Within TASK, near-interfacial V_O in an amorphous HfO2/SiO2 bilayer, both layers amorphous (2.7 Å into the amorphous HfO2 from interface 1, at a site bonded to 3 Hf) (remark: one site in one model; not converged with the cell's size; the same calculation in HSE06 missed its lab check) is found to have an ε(+1/0) − E_VBM, a-HfO2 of 3.73 eV. Within HSE06, near-interfacial V_O in an amorphous HfO2/InGaZnO4 bilayer, both layers amorphous (0.0 Å into the amorphous HfO2 from interface 1, at a site bonded to 2 Hf + 1 In + 1 Zn) (remark: one site in one model; one charge is only metastable; includes a wider rearrangement of the stack; not converged with the cell's size; a lower structure may be missing; this method missed its lab check) is found to have an ε(+2/0) − E_VBM, a-HfO2 of 3.15 eV and an E_c − E(+2/0), amorphous HfO2 of 2.41 eV. interstitial H near the interface of amorphous HfO2 on amorphous Al2O3 (0.3 Å into the amorphous Al2O3 from interface 2, bonded to 1 O at charge +1, bonded to 2 Hf at charge -1) was studied in r2SCAN (remark: one site in one model; a metastable level in HSE06; not converged with the cell's size; the same calculation in HSE06 missed its lab check), where its ε(0/-1) − E_VBM, a-HfO2 equals 0.70 eV. Within HSE06, extra O atom at an interstitial site near the amorphous HfO2/amorphous In3GaZn2O8 interface (5.8 Å into the amorphous In3GaZn2O8 from interface 2, bonded to 1 O at charge +2, bonded to 1 Ga + 2 In + 1 Zn at charge -2) (remark: one site in one model; a metastable level; the glass itself may hold the carrier; the defect moves or rebonds away from this site; not converged with the cell's size; this method missed its lab check) is found to have an ε(-1/-2) − E_VBM, a-HfO2 of 1.56 eV and an E_c − E(-1/-2), amorphous HfO2 of 4.00 eV.